Computed values

Calculations on Lu2GeC in P6_3/mmc with r2SCAN+rVV10 yield a crystal density of 9.64 g/cm3, a decomposition energy (negative if stable) of 77 meV per atom, an E_coh per atom of 5.92 eV/atom and a N(EF) of 0.16 per eV per atom.